First-principles data

| compound | space group | method | result |
|---|---|---|---|
| SrBr2·H2O | Pnma | r²SCAN | electric field gradient Vzz at Sr -3.82 ×10²¹ V/m²; η of the EFG at Sr 0.27; size of the Sr NMR quadrupolar coupling CQ 28.2 MHz; highest-frequency Sr NQR line 4.67 MHz; electric field gradient Vzz at O -13.8 ×10²¹ V/m²; η of the EFG at O 0.81 |
| Mg3Au4Zn2 | C2/m | r²SCAN | electric field gradient Vzz at Zn 2.48 ×10²¹ V/m²; η of the EFG at Zn 0.22; size of the Zn NMR quadrupolar coupling CQ 7.31 MHz; highest-frequency Zn NQR line 2.17 MHz |